When K on Hf's site in HfSiO4 in I41/amd is calculated with DD-RSH-CAM (remark: this charge state isn't settled), the nearest-neighbour distance d<sub>NN</sub> of K (neighbour: O), charge +1 is 2.26 angstrom, the K dopant offset from the lattice site at q = +1 is 0.18 angstrom, the nearest-neighbour distance d<sub>NN</sub> of K (neighbour: O), charge -1 is 2.29 angstrom, the K dopant offset from the lattice site at q = -1 is 0.20 angstrom, the nearest-neighbour distance d<sub>NN</sub> of K (neighbour: O), charge -2 is 2.33 angstrom and the K dopant offset from the lattice site at q = -2 is 0.04 angstrom.
When a K-for-Hf substitution (K<sub>Hf</sub>) in HfZrO<sub>4</sub> in Cmmm is calculated with r2SCAN (remark: this charge state isn't settled), the nearest-neighbour distance d<sub>NN</sub> of K (neighbour: O), charge +1 is 2.37 angstrom, the K dopant offset from the lattice site at q = +1 is 0.48 angstrom, the nearest-neighbour distance d<sub>NN</sub> of K (neighbour: O), charge -2 is 2.31 angstrom, the K dopant offset from the lattice site at q = -2 is 0.23 angstrom, the nearest-neighbour distance d<sub>NN</sub> of K (neighbour: O), charge -3 is 2.31 angstrom and the K dopant offset from the lattice site at q = -3 is 0.05 angstrom.